DFT results

[DFT-HSE06] ordered In0.75Al0.25As (space group No. 215), substitutional vanadium on the In site, an ordered alloy: distance from the V atom to its nearest neighbour, As (charge 0) = 2.50 Å, displacement of the V atom from the lattice site (charge 0) = 0.01 Å
[DFT-HSE06] ordered AlSb0.75As0.25 (space group No. 215), substitutional vanadium on the Al site, an ordered alloy: distance from the V atom to its nearest neighbour, As (charge -1) = 2.54 Å, displacement of the V atom from the lattice site (charge -1) = 0.27 Å